At the ωB97M-V//ωB97X-D3(BJ) level, gaseous YCp2 (name: bis(cyclopentadienyl)yttrium) shows an Y 5s character of the vertically ionized orbital of 50 %, an Y 4d character of the vertically ionized orbital of 33 %, a C 2p character of the vertically ionized orbital of 5 %, an ionized-orbital character not attributable to occupied free-atom shells (vertical ionization) of 12 % and an rms radius of the orbital vacated by ionization without geometry relaxation of 2.1 Å. At the ωB97M-V//ωB97X-D3(BJ) level, gaseous YBr (name: yttrium monobromide) shows an Y 5s character of the vertically ionized orbital of 82 %, an Y 4d character of the vertically ionized orbital of 10 %, an ionized-orbital character not attributable to occupied free-atom shells (vertical ionization) of 6 % and an rms radius of the orbital vacated by ionization without geometry relaxation of 2.1 Å. At the ωB97M-V//ωB97X-D3(BJ) level, gaseous Y(SH) (name: (sulfanyl)yttrium) shows an Y 5s character of the vertically ionized orbital of 81 %, an Y 4d character of the vertically ionized orbital of 11 %, an ionized-orbital character not attributable to occupied free-atom shells (vertical ionization) of 6 % and an rms radius of the orbital vacated by ionization without geometry relaxation of 2.1 Å.